{"formula": "Y6C3Se2S", "sg": "C2/m", "xc": "r²SCAN", "highest zone-centre vibration of the computed cell [cm⁻¹]": 461.9, "energy of mixing from Y2CS and Y2CSe in the R-3m structure [meV/atom]": 4.845}
{"formula": "AsP₃O₄F₄", "sg": "P1", "xc": "rVV10", "highest zone-centre vibration of the computed cell [cm⁻¹]": 856.7, "energy of mixing from AsOF and POF in the Cc structure [meV/atom]": -2.742}
{"formula": "Ba₂SeH₂", "sg": "Fmmm", "xc": "r²SCAN", "highest zone-centre vibration of the computed cell [cm⁻¹]": 908.0}
{"formula": "Au₂MnGeS₄", "sg": "I4̄", "xc": "PET-OMat-S (machine-learned potential)", "highest zone-centre vibration of the computed cell [cm⁻¹]": 352.9}
{"formula": "In2AlN3", "sg": "Pm", "xc": "HSE", "highest zone-centre vibration of the computed cell [cm⁻¹]": 703.6}
{"formula": "Pb₄SeS₂Te", "sg": "C2/m", "xc": "HSE", "highest zone-centre vibration of the computed cell [cm⁻¹]": 184.5, "energy of mixing from Pb4S3Te and Pb4Se3Te in the C2/m structure [meV/atom]": -1.825}
{"formula": "Sc2SiSe", "sg": "C2/m", "xc": "PET-OMat-S (machine-learned potential)", "highest zone-centre vibration of the computed cell [cm⁻¹]": 339.1}
{"formula": "rutile HfO₂", "xc": "SevenNet-0 (machine-learned potential)", "highest zone-centre vibration of the computed cell [cm⁻¹]": 736.3}
{"formula": "MnHgCl2", "sg": "C2/m", "case": "+2.4% biaxial strain in the (010) plane", "xc": "HSE", "remark": "doubtful: it relaxed to a cell whose proportions differ from the given one's by over 8%", "highest zone-centre vibration of the computed cell [cm⁻¹]": 263.4, "largest spin moment on one atom [μB]": 4.624, "energy relative to the unstrained cell [meV/atom]": 1.806, "mean in-plane stress, positive in tension [GPa]": 0.373}
{"formula": "RbKAu₂SeS", "sg": "Amm2", "xc": "GGA-PBEsol", "highest zone-centre vibration of the computed cell [cm⁻¹]": 330.1, "energy of mixing from RbKAu2S2 and RbKAu2Se2 in the Amm2 structure [meV/atom]": 4.796}
{"formula": "TiS₃", "sg": "P2₁/m", "xc": "rVV10", "highest zone-centre vibration of the computed cell [cm⁻¹]": 530.6}
{"formula": "Sr₂BiSbO₆", "sg": "R3̄", "xc": "PBEsol+D3(BJ)", "highest zone-centre vibration of the computed cell [cm⁻¹]": 654.3}
{"formula": "Cu₄Ta₃NbO₁₂", "sg": "C2", "xc": "HSE", "highest zone-centre vibration of the computed cell [cm⁻¹]": 944.0, "energy of mixing from CuNbO3 and CuTaO3 in the C2/m structure [meV/atom]": 1.336}
{"formula": "Sr₂PbSiCl₂", "sg": "C2/c", "xc": "r²SCAN", "highest zone-centre vibration of the computed cell [cm⁻¹]": 323.7}
{"formula": "SnPbO3", "sg": "R3", "xc": "r²SCAN", "highest zone-centre vibration of the computed cell [cm⁻¹]": 618.1}
{"formula": "Cu₂CoCrO₄", "sg": "C2/m", "case": "-2.4% (001) biaxial strain", "xc": "r²SCAN", "highest zone-centre vibration of the computed cell [cm⁻¹]": 747.2, "largest spin moment on one atom [μB]": 2.463, "energy relative to the unstrained cell [meV/atom]": 10.88, "mean in-plane stress, positive in tension [GPa]": -7.319}
{"formula": "BAl₂N₃", "sg": "Imm2", "xc": "GGA-PBEsol", "highest zone-centre vibration of the computed cell [cm⁻¹]": 877.5}
{"formula": "CdHgZn2Te2Se2", "sg": "Cm", "xc": "HSE", "highest zone-centre vibration of the computed cell [cm⁻¹]": 202.9, "energy of mixing from CdHgZn2Te4 and CdHgZn2Se4 in the Cm structure [meV/atom]": 13.96}
{"formula": "MgS", "sg": "I4̄m2", "case": "lattice fixed to that of MnS", "xc": "PET-OMat-S (machine-learned potential)", "remark": "doubtful", "highest zone-centre vibration of the computed cell [cm⁻¹]": 338.5}
{"formula": "LaYCu2O6", "sg": "R32", "xc": "HSE", "highest zone-centre vibration of the computed cell [cm⁻¹]": 599.8}
{"formula": "Cs₂TeI₃Cl₃", "sg": "Fmm2", "xc": "PET-MAD-S 1.6 (machine-learned potential)", "highest zone-centre vibration of the computed cell [cm⁻¹]": 248.2}
{"formula": "InGa3As4", "sg": "Amm2", "xc": "r²SCAN", "highest zone-centre vibration of the computed cell [cm⁻¹]": 271.2, "energy of mixing from InAs and GaAs in the P42/mnm structure [meV/atom]": 20.23}
{"formula": "HgCd3O4", "sg": "Pmmm", "case": "on the lattice of MnCd3O4", "xc": "GGA-PBEsol", "highest zone-centre vibration of the computed cell [cm⁻¹]": 453.7}
{"formula": "YOI", "sg": "R3̄m", "xc": "rVV10", "highest zone-centre vibration of the computed cell [cm⁻¹]": 478.8}
{"formula": "MnGa4", "sg": "Im-3m", "case": "at 2 GPa", "xc": "MACE-MPA-0 (machine-learned potential)", "highest zone-centre vibration of the computed cell [cm⁻¹]": 267.4}
{"formula": "ZnBr2", "sg": "P42/nmc", "xc": "HSE06+D3(BJ)", "highest zone-centre vibration of the computed cell [cm⁻¹]": 258.5}
{"formula": "CsCl-type LiPd", "sg": "Pm-3m", "xc": "GGA-PBEsol", "highest zone-centre vibration of the computed cell [cm⁻¹]": 430.8, "Poisson's ratio (Hill average)": 0.321, "longitudinal speed of sound in a polycrystal [km/s]": 4.236, "transverse speed of sound in a polycrystal [km/s]": 2.175, "elastic Debye temperature [K]": 310.9}
{"formula": "MnAl₂Te₄", "sg": "I4̄2m", "case": "under +3.38% shear between [001] and [110]", "xc": "r²SCAN", "highest zone-centre vibration of the computed cell [cm⁻¹]": 366.3, "largest spin moment on one atom [μB]": 4.485, "energy relative to the unstrained cell [meV/atom]": 2.182, "shear stress [GPa]": 0.648}
{"formula": "SbPSSe₂", "sg": "Cm", "xc": "DFT-LDA", "highest zone-centre vibration of the computed cell [cm⁻¹]": 325.0}
{"formula": "BaSc₂HfO₆", "sg": "R3", "xc": "r2SCAN+D3(BJ)", "highest zone-centre vibration of the computed cell [cm⁻¹]": 693.5}
{"formula": "CoCN2", "sg": "P63/mmc", "xc": "HSE", "remark": "doubtful: the cells may be in different spin or electronic states, so their differences needn't come from the stated change", "highest zone-centre vibration of the computed cell [cm⁻¹]": 2046}
{"formula": "NaH₂N", "sg": "Pmmn", "xc": "GGA-PBEsol", "highest zone-centre vibration of the computed cell [cm⁻¹]": 3350}